Computed values

We ran PET-OMat-S (machine-learned potential) on Lu8AsP3Sb4 (I4/mmm, no. 139) and found that its G_VRH is 44.79 GPa, its polycrystalline Young's modulus (Hill) is 111.3 GPa, its c11 is 129.0 GPa, its c12 is 64.25 GPa, its c13 is 22.12 GPa and its c33 is 173.8 GPa.
When Pd2Ge (P4/nmm, no. 129) (-1.2% (001) biaxial strain) is calculated with DFT-r2SCAN, the out-of-plane strain normal to (001) is 1.006 %.
We ran vdW-DF2 on Zr2FeGaC (P4/mmm, no. 123) (remark: not the ground state) and found that its volume per atom is 16.7 A^3/atom.
When Ag3TaSSe3 (R3m, no. 160) (-2% (11-20) biaxial strain) is calculated with DFT-HSE06, the c-axis lattice parameter is 10.87 angstrom, the density is 5.372 g/cm^3, the mean nearest-neighbour (NN) spacing is 2.451 angstrom, the smallest first-neighbour distance of selenium is 2.455 angstrom, the longest center-to-vertex distance in the Se coordination polyhedron is 2.648 angstrom and the out-of-plane strain normal to (11-20) is 1.643 %.
When CsSnSb (P63mc, no. 186) is calculated with MACE-MPA-0 (machine-learned potential), the volume per atom is 41.7 A^3/atom.
When Nb2Co3Si (P63/mmc, no. 194) is calculated with DFT-PBEsol, the E_form is -0.53 eV atom⁻¹.
We ran mBEEF on Pb4BeS4Te (I4/m) (remark: doubtful: it includes the strain energy of another functional's geometry) and found that its E_form is -0.38 eV atom⁻¹.
We ran DD-r²SCANH on NaYSSe (R3m, no. 160) and found that its computed lowest direct bandgap is 4.347 eV and its median energy of optical transitions is 7.481 eV.
When C2H8ClNOPb (P-1, no. 2) is calculated with rVV10, the softest optical mode frequency at q = 0 (negative if unstable) is 26.07 1/cm.
When AuScSe2 (P3m1, no. 156) is calculated with DFT-r2SCAN, the E_form is -1.09 eV atom⁻¹.
When RePt3O6 (Cmmm) is calculated with DFT-PBEsol, the DOS within ~0.2 eV of EF is 0.565 states/eV per atom.
We ran DFT-HSE06 on CaTiPb2O6 (F-43m) (on the lattice of CaZrPb2O6) (remark: doubtful: two programs disagree under PBEsol) and found that its computed band gap Eg is 2.69 eV.
When Y3Tl (Pm-3m, no. 221) is calculated with DFT-HSE06, the DOS within ~0.2 eV of EF is 1.333 states/eV per atom and the mean Fermi speed is 2.615 10⁵ m/s.
When SrZn2O3 (Immm) is calculated with DFT-PBEsol, the vt (polycrystal) is 3.079 km s⁻¹ and the elastic Debye temperature θD is 444.5 K.
When Hf4CoGa (P4/mcc, no. 124) is calculated with SevenNet-0 (machine-learned potential), the G_VRH is 28.09 GPa, the polycrystalline Young's modulus (Hill) is 78.18 GPa, the c11 is 151.9 GPa, the c12 is 111.0 GPa, the c13 is 96.98 GPa and the c33 is 169.8 GPa.
When RhNiPt2Al4 (Imm2) is calculated with r²SCAN+rVV10+SOC, the DOS within ~0.4 eV of EF is 0.409 states/eV per atom.